Computed values

Crystal	Case	Functional	Remark	Result
thermal atomic layer deposition of MoSi2 from MoOCl4 followed by SiH4 on the Mo/Si-terminated (110) surface of tetragonal MoSi2	doses: 10 Pa for 2 s then 100 Pa for 10 s, with 5 s purges	a mean-field microkinetic model on optB88-vdW//rev-vdW-DF2 (worse than guessing on published processes)	this model missed its lab check; some by-products' volatility is assumed; no growth of MoSi2, with solid SiO2 favoured; that may be false, as this functional puts deposition too far uphill	net areal density of Mo atoms added per cycle at 400 °C 0.00 atoms/nm²; net areal density of Si atoms added per cycle at 400 °C 0.00 atoms/nm²
thermal ALD of molybdenum films on Mo(110) from MoI4, with Al(CH3)3 as the second reactant	doses: 10 Pa for 2 s then 100 Pa for 10 s, with 5 s purges	a mean-field microkinetic model on RPBE//rev-vdW-DF2 (worse than guessing on published processes)	this model missed its lab check; saturation is unsure, as dense layers rebuild the surface; no growth of Mo, with solid C favoured; that may be false, as this functional puts deposition too far uphill	net areal density of Mo atoms added per cycle at 200 °C 0.00 atoms/nm²
thermal ALD cycle MoI4 → purge → Si2H6 → purge for Mo5Si3 on the Si-terminated (110) surface of Mo5Si3	doses: 10 Pa for 2 s then 100 Pa for 10 s, with 5 s purges	a mean-field microkinetic model on rev-vdW-DF2 (worse than guessing on published processes)	this model missed its lab check; growth from the precursor alone may be false; some by-products' volatility is assumed; by-products leave only because the model's crowding weakens their binding; unlimited, CVD-like growth from an endless supply of gas, off the film's composition; the outcome rests on a by-product's vapour pressure, which is very unsure	net areal density of Mo atoms added per cycle at 400 °C 0.28 atoms/nm²; net areal density of Si atoms added per cycle at 400 °C 0.56 atoms/nm²
thermal ALD of Mo2N on Mo/N-terminated β-Mo2N(001) from MoBr4, then (CH3)2NNH2	doses: 10 Pa for 2 s then 100 Pa for 10 s, with 5 s purges	a mean-field microkinetic model on optB88-vdW//rev-vdW-DF2 (worse than guessing on published processes)	this model missed its lab check; the model lacks some of a nitride's states, so a lack of growth may be false; growth from the precursor alone may be false; saturation is unsure, as dense layers rebuild the surface; no growth of Mo2N, with solid C favoured; that may be false, as this functional puts deposition too far uphill	net areal density of Mo atoms added per cycle at 300 °C 0.011 atoms/nm²; net areal density of N atoms added per cycle at 300 °C 0.011 atoms/nm²